Computed values

Crystal	Symmetry	Functional	Result
CaV(BO$_3$)$_2$	P-1, #2	HSE06	size of the largest magnetic moment inside any vanadium atomic sphere 0.81 μ_B
Na$_2$Sr$_3$CeO$_6$	C2/m, #12	r²SCAN	effective hole mass 8° away from the [10−1] direction 1.4 m₀; effective hole mass 8° away from the [101] direction 3.7 m₀; m$_h$* along b 5.3 m₀
Cs$_2$TiP$_2$	Ibam, #72	r2SCAN+rVV10	enthalpy of formation -0.84 eV atom⁻¹
GaVO3	Cmcm	HSE06	theoretical E$_g$ 3.50 eV